{"compound": "CaMg4Au2", "space_group": "P42/mnm", "system": "(001) surface, 6.7 Å film", "method": "r²SCAN+SOC", "remark": "doubtful: it includes the strain energy of another functional's geometry", "surface energy [J/m²]": 0.96}
{"compound": "Al5Ni2RuTi2(110) surface", "space_group": "P4/mmm, #123", "system": "slab thickness = 8.2 Å", "method": "HSE06 hybrid DFT", "remark": "doubtful: it includes the strain energy of another functional's geometry", "surface energy [J/m²]": 1.92}
{"compound": "distrontium cerate (Sr2CeO4)", "space_group": "Pbam, #55", "system": "(100)-oriented surface, slab thickness = 12.1 Å", "method": "HSE06 hybrid DFT", "surface energy [J/m²]": 1.11}
{"compound": "In3AuCa3Ge2(10-10) surface", "space_group": "P-62m, #189", "system": "slab thickness = 12.7 Å", "method": "optB88-vdW", "remark": "doubtful: it includes the strain energy of another functional's geometry", "surface energy [J/m²]": 0.86}
{"compound": "CuAuNi2(110) surface", "space_group": "P4mm, #99", "system": "slab thickness = 5.7 Å", "method": "BEEF-vdW", "remark": "doubtful: it includes the strain energy of another functional's geometry", "surface energy [J/m²]": 1.42}
{"compound": "Al5Ag4(100) surface", "space_group": "P-1, #2", "system": "slab thickness = 8.1 Å", "method": "r2SCAN meta-GGA", "surface energy [J/m²]": 1.00}
{"compound": "Fe4B3(001) surface", "space_group": "C2/c, #15", "system": "slab thickness = 11.1 Å", "method": "r2SCAN meta-GGA", "remark": "doubtful: it includes the strain energy of another functional's geometry", "surface energy [J/m²]": 3.41}
{"compound": "V2CS(11-20) surface", "space_group": "R-3m, #166", "system": "slab thickness = 9.1 Å", "method": "r2SCAN meta-GGA", "surface energy [J/m²]": 2.15}
{"compound": "IrNbMg2(110) surface", "space_group": "F-43m, #216", "system": "slab thickness = 18.0 Å", "method": "N12", "remark": "doubtful: it includes the strain energy of another functional's geometry", "surface energy [J/m²]": 2.04}
{"compound": "HgK2Cl4(010) surface", "space_group": "C2/m, #12", "system": "slab thickness = 6.2 Å", "method": "WC", "remark": "doubtful: it includes the strain energy of another functional's geometry", "surface energy [J/m²]": 0.25}
{"compound": "Ni2Cu7", "space_group": "P-31m", "system": "(10-10) surface, 15.0 Å film", "method": "r2SCAN meta-GGA", "surface energy [J/m²]": 2.10}
{"compound": "CrTa8(110) surface", "space_group": "I4/mmm, #139", "system": "slab thickness = 13.8 Å", "method": "vdW-DF3-opt2", "remark": "doubtful: it includes the strain energy of another functional's geometry", "surface energy [J/m²]": 2.61}